When cubic VCo2Ge (Fm-3m) (at 12 GPa) is calculated with DFT-r2SCAN, the mean density of states in a window of roughly ±0.2 eV centred on E_F is 0.668 states/eV per atom, the average electron speed at the Fermi level is 2.273 10⁵ m/s, the spin polarization P close to the Fermi level is 99.96 % and the largest atomic spin magnetic moment is 1.140 μ_B.